Computed values

When the (001) facet of intermetallic W4Mo3 (space group C2/m, No. 12) (thickness t = 10.4 Å) is calculated with r2SCAN meta-GGA, the surface energy is 4.03 J/m2.
We ran r2SCAN meta-GGA on the barium lanthanum sulfide Ba5La3S8 (space group R-3m, No. 166) and found that its density of states within about 0.4 eV of the Fermi energy is 0.346 states/eV per atom.
When neutral Sb on the Ga site (site 2 of 4) in AlAsGa4Sb4 (space group Cm, No. 8) (30 atoms per supercell, pure elements as reference) is calculated with r2SCAN meta-GGA, the formation enthalpy is 2.16 eV.
We ran r2SCAN+D3(BJ)-ATM on the (010) facet of strontium cadmium phosphide Sr3Cd2P4 (space group C2/m, No. 12) (thickness t = 8.6 Å) and found that its surface energy is 0.99 J/m2.
We ran r2SCAN meta-GGA on intermetallic CoAu2Zn5 (space group I4/mmm, No. 139) and found that its length of lattice vector a is 3.957 angstrom, its cell length c is 14.46 angstrom, its ρ_calc is 11.44 g/cm3, its average nearest-neighbor distance is 2.587 angstrom and its smallest interatomic separation is 2.563 angstrom.
When the (110) facet of As2Ga3Sb (space group Cmc21, No. 36) (thickness t = 4.0 Å) is calculated with r2SCAN meta-GGA, the ionisation energy is 5.60 eV.
We ran OFR2 on neutral Mg on the Al site in intermetallic CaMgAl (space group C2/m, No. 12) (36 atoms per supercell, pure elements as reference) (remark: doubtful: it includes the strain energy of another functional's geometry) and found that its formation enthalpy is 0.28 eV.
We ran GGA-PBEsol on the (11-20) facet of CGePb (space group P-3m1, No. 164) (thickness t = 7.7 Å) (remark: doubtful) and found that its density of states within about 0.2 eV of the Fermi energy is 0.518 states/eV per atom.
We ran r2SCAN+D3(BJ) on the neutral Cl vacancy (1-fold site) in BrCl3Ta (space group Immm, No. 71) (30-atom host supercell) and found that its net spin magnetization integrated over the cell is 1 μ_B and its maximum site-projected spin moment is 0.320 μ_B.
We ran r2SCAN+rVV10 on the (100) facet of titanium cobalt germanide TiCoGe2 (space group P4/nmm, No. 129) (thickness t = 5.5 Å) and found that its work function Φ is 4.52 eV.
We ran r2SCAN meta-GGA on the (110) facet of CdPo (cadmium polonide) (space group F-43m, No. 216) (thickness t = 14.2 Å) and found that its ionisation energy is 5.06 eV.
When Si at the O position (4-fold site) in antiferrodistortive strontium titanate (sublattice concentration 1/24) is calculated with r2SCAN+D3(BJ), the substitution energy E_sub is 11.06 eV.
We ran GGA-PBEsol on Zr substituting for Hf (10-fold site) in Hf2PtGa2 (space group C2/m) (1 in 12) and found that its density of states within about 0.4 eV of the Fermi energy is 0.602 states/eV per atom.
When Al at the Sn position in Ge2O7SnZn (space group C2, No. 5) (sublattice concentration 1/4) is calculated with BLYP+U, the net spin magnetization integrated over the cell is 0.999 μ_B and the maximum site-projected spin moment is 0.100 μ_B.
We ran GGA-PBEsol on the (001) facet of intermetallic RuNi4 (space group Immm, No. 71) (thickness t = 18.6 Å) and found that its surface energy is 2.56 J/m2.
As measured, SiSe2 (phase not stated) has a band gap of 2.4 eV. We ran rVV10 on orthorhombic silicon diselenide and found that its calculated largest eigenvalue gap in the neighborhood of the Fermi level is 1.287 eV and its calculated occupied-unoccupied gap is 1.287 eV.